DFT results

According to DFT (PBE), Zr at the Hf position in C3 Hf1 Nb1 Ti1 (space group P3m1) (doped with 25% zirconium) has a cell parameter a of 3.183 Å, a c-axis lattice parameter of 7.771 Å, an average nearest-neighbor distance at the 6-coordinate dopant site of 2.303 Å and a relative change in volume per atom of 0.309 %. At the DFT (PBE) level, Co4 Mo3 W1 (space group P6̄m2) shows a cell parameter a of 2.701 Å and a c-axis lattice parameter of 16.87 Å. In the lab, HfTiO4 (Pbcn) shows a density of 7.21 g/cm³. At the DFT (PBEsol) level, HfTiO₄ (hafnium titanate) (space group C2/m) shows a cell parameter a of 12.60 Å, a length of lattice vector b of 3.845 Å, a c-axis lattice parameter of 6.741 Å, a ρ of 6.163 g cm⁻³, an average nearest-neighbor distance ⟨dNN⟩ of 1.900 Å and a conventional unit cell angle β of 106.6 degrees. At the PBE+D3(BJ) level, Al1 B1 N1 P1 (space group P3m1) shows a cell parameter a of 3.162 Å and a c-axis lattice parameter of 6.487 Å. According to r2SCAN meta-GGA, Sn3SeTe2 (space group C2/m) has a cell parameter a of 7.657 Å, a length of lattice vector b of 13.29 Å, a c-axis lattice parameter of 7.655 Å, a ρ of 6.246 g cm⁻³, an average nearest-neighbor distance ⟨dNN⟩ of 3.074 Å and a conventional unit cell angle β of 109.6 degrees. At the r2SCAN meta-GGA level, Zr at the Hf position in C1 Hf2 N4 Ti3 (space group R3̄m) (doped with 16.7% zirconium) shows a cell parameter a of 3.114 Å, a c-axis lattice parameter of 37.78 Å, an average nearest-neighbor distance at the 6-coordinate dopant site of 2.271 Å and a relative change in volume per atom of 0.365 %. According to DFT (PBE), S at the Br position in As1 Br1 Na4 (space group I4/mmm) (substitution level 1/4) has a cell parameter a of 6.744 Å, a c-axis lattice parameter of 7.599 Å, an average nearest-neighbor distance at the 8-coordinate dopant site of 2.857 Å and a relative change in volume per atom of -1.476 %. According to DFT (PBEsol), C4 Hf3 Ti1 (space group Cmmm) has a cell parameter a of 6.415 Å, a length of lattice vector b of 9.077 Å and a c-axis lattice parameter of 3.214 Å. According to PBE+D3(BJ), I substituting for S in MoVS2Se2 (space group P-6m2) (1 in 8) has a cell parameter a of 3.230 Å, a c-axis lattice parameter of 12.43 Å, an average nearest-neighbor distance at the 3-coordinate dopant site of 2.710 Å and a relative change in volume per atom of 4.436 %. According to DFT (PBEsol), PbSiC2 (space group R3m) has a cell parameter a of 3.388 Å, a c-axis lattice parameter of 16.85 Å, a ρ of 7.710 g cm⁻³, an average nearest-neighbor distance ⟨dNN⟩ of 1.970 Å and a shortest nearest-neighbor distance of 1.840 Å. At the DFT (PBEsol) level, C at the N position (next to 6 In) in In1 N2 Sc1 (space group R3̄m) (doped with 6.25% carbon) shows a cell parameter a of 3.237 Å, a c-axis lattice parameter of 31.61 Å, an average nearest-neighbor distance at the 6-coordinate dopant site of 2.322 Å and a relative change in volume per atom of 0.606 %. In experiments on CsCl (Pm-3m), a = 4.12 Å and the density is 3.988 g/cm³ (single crystal, 298 K). According to DFT (PBEsol), alpha-caesium chloride (space group Pm3̄m) has a cell parameter a of 4.068 Å, a ρ of 4.152 g cm⁻³, an average nearest-neighbor distance ⟨dNN⟩ of 3.523 Å and a mean Cl–neighbor distance (8 nearest neighbors) of 3.523 Å. Experimentally, Rh (Fm-3m) has a = 3.8 Å (cubic close packed, electrolytically deposited). At the DFT (PBEsol) level, Rh (space group Fm-3m) shows a cell parameter a of 3.780 Å. At the DFT (PBE) level, Li substituting for Ni (site 3 of 3) in Ni3TeO6 (space group R3) (1 in 12) shows a cell parameter a of 5.128 Å, a c-axis lattice parameter of 13.94 Å, an average nearest-neighbor distance at the 6-coordinate dopant site of 2.169 Å and a relative change in volume per atom of -0.698 %. According to DFT (PBEsol), Fe at the Co position (site 3 of 3) in Co4 Mn1 Ni3 (space group P4̄m2) (doped with 12.5% iron) has a cell parameter a of 3.507 Å, a c-axis lattice parameter of 6.916 Å, an average nearest-neighbor distance at the 12-coordinate dopant site of 2.453 Å and a relative change in volume per atom of 0.239 %. At the DFT (PBEsol) level, Hf2 N3 Ti1 (space group I4/mmm) shows a cell parameter a of 3.122 Å and a c-axis lattice parameter of 13.27 Å. According to DFT (PBE), In substituting for Hf in HfNbO4 (space group P-4m2) (1 in 4) has a cell parameter a of 3.566 Å, a c-axis lattice parameter of 5.273 Å, an average nearest-neighbor distance at the 4-coordinate dopant site of 2.226 Å and a relative change in volume per atom of 1.791 %. According to DFT (PBE), C1 Ga2 O1 (space group P3m1) has a cell parameter a of 3.336 Å, a c-axis lattice parameter of 5.310 Å, a ρ of 5.432 g cm⁻³, an average nearest-neighbor distance ⟨dNN⟩ of 1.990 Å and a shortest nearest-neighbor distance of 1.956 Å. At the PBE+D3(BJ) level, As at the Se position (site 4 of 6) in Mo1 Se3 Te1 W1 (space group P3m1) (substitution level 1/18) shows a cell parameter a of 3.333 Å, a c-axis lattice parameter of 25.76 Å, an average nearest-neighbor distance at the 3-coordinate dopant site of 2.526 Å and a relative change in volume per atom of -0.420 %. As measured, WN (hexagonal, P-6m2) has a density of 15940 kg/m³. At the DFT (PBEsol) level, WN (tungsten mononitride) (space group P6₃mc) shows a cell parameter a of 2.889 Å, a c-axis lattice parameter of 6.416 Å, a ρ of 14.17 g cm⁻³, an average nearest-neighbor distance ⟨dNN⟩ of 1.991 Å and a shortest nearest-neighbor distance of 1.991 Å. According to rev-vdW-DF2, Hf1 Ta1 Te4 (space group P2/m) has a cell parameter a of 6.583 Å, a length of lattice vector b of 3.793 Å, a c-axis lattice parameter of 6.744 Å, a ρ of 8.578 g cm⁻³, an average nearest-neighbor distance ⟨dNN⟩ of 2.827 Å and a conventional unit cell angle β of 90.03 degrees. According to DFT-LDA, Sn at the In position (next to 4 As) in As1 In2 Sb1 (space group P4̄m2) (doped with 12.5% tin) has a cell parameter a of 4.463 Å, a c-axis lattice parameter of 12.46 Å, an average nearest-neighbor distance at the 4-coordinate dopant site of 2.668 Å and a relative change in volume per atom of 1.608 %. According to DFT (PBEsol), Al2 Co1 (space group P3̄m1) has a cell parameter a of 2.755 Å, a c-axis lattice parameter of 6.068 Å, a ρ of 4.699 g cm⁻³, an average nearest-neighbor distance ⟨dNN⟩ of 2.431 Å and a shortest nearest-neighbor distance of 2.431 Å. At the PBE+D3(BJ) level, Se at the Cl position in CdCl2-type anhydrous magnesium chloride (doped with 12.5% selenium and biaxially strained by +2% in the (0001) plane) shows a cell parameter a of 3.689 Å, a c-axis lattice parameter of 17.07 Å, an average nearest-neighbor distance at the 3-coordinate dopant site of 2.629 Å and a relative change in volume per atom of -1.583 %. Experiment gives Al (Fm-3m) a = 4.05 Å (fcc, 298 K, X-ray diffraction) and a density of 2.7 g/cm³ (fcc). According to r2SCAN meta-GGA, Al (aluminium) has a cell parameter a of 3.994 Å, a ρ of 2.813 g cm⁻³, an average nearest-neighbor distance ⟨dNN⟩ of 2.824 Å and a shortest nearest-neighbor distance of 2.824 Å. Measurements on Bi1 Cu1 O1 Te1 (P4/nmm) find a = 4.038, c = 9.518 Å (tetragonal layered, XRD refinement). At the DFT (PBE) level, Bi1 Cu1 O1 Te1 (space group P4/nmm) shows a cell parameter a of 4.062 Å and a c-axis lattice parameter of 9.728 Å. According to DFT (PBEsol), N at the O position in Cu2 O4 Pd1 (space group C2/c) (substitution level 1/16) has a cell parameter a of 7.539 Å, a length of lattice vector b of 10.02 Å, a c-axis lattice parameter of 5.331 Å, an average nearest-neighbor distance at the 3-coordinate dopant site of 1.900 Å and a relative change in volume per atom of -0.628 %. At the DFT (PBEsol) level, a 2D sheet of MoSe₂ (molybdenum(IV) selenide) shows a cell parameter a of 3.265 Å, an average nearest-neighbor distance ⟨dNN⟩ of 2.514 Å, a vertical height h between the lowest and highest atoms of 3.327 Å and a mean Mo–neighbor distance (6 nearest neighbors) of 2.514 Å. In the lab, TiRu (Pm-3m) shows a = 3.067 Å (B2). At the DFT (PBEsol) level, B2 TiRu (space group Pm3̄m) shows a cell parameter a of 3.046 Å, a ρ of 8.749 g cm⁻³, an average nearest-neighbor distance ⟨dNN⟩ of 2.638 Å and a shortest nearest-neighbor distance of 2.638 Å. According to DFT (PBE), Hf1 N3 Ti2 (space group I4/mmm) has a cell parameter a of 3.089 Å, a c-axis lattice parameter of 13.14 Å, a ρ of 8.378 g cm⁻³, an average nearest-neighbor distance ⟨dNN⟩ of 2.107 Å and a shortest nearest-neighbor distance of 2.069 Å. At the DFT (PBEsol) level, Co2 Si2 Zr1 (space group I4/mmm) shows a cell parameter a of 3.705 Å and a c-axis lattice parameter of 9.583 Å. At the r2SCAN meta-GGA level, N at the O position (site 1 of 2) in Rh2O3(II)-type indium sesquioxide (substitution level 1/24) shows a cell parameter a of 8.008 Å, a length of lattice vector b of 5.519 Å, a c-axis lattice parameter of 5.613 Å, an average nearest-neighbor distance at the 4-coordinate dopant site of 2.257 Å and a relative change in volume per atom of 0.507 %.